Computed values

formula  system  method  remark  ¹⁷O quadrupolar coupling constant C_Q [MHz]  quadrupolar asymmetry parameter η_Q
a-InGaZnO4  O atom (bonded to 1 Ga and 3 Zn; to 1 Ga and 2 Zn without the defect; 3.09 Å from the defect) at an O vacancy holding two H (charge 0; as two H on metals; the missing O was bonded to 2 Ga and 1 Zn; nearest metals Ga at 1.9 Å, Zn at 2.1 Å, Ga at 2.5 Å, Ga at 3.1 Å and Zn at 3.4 Å)  DFT-r2SCAN  such values missed their lab check; a learned potential made the glass  3.36  0.61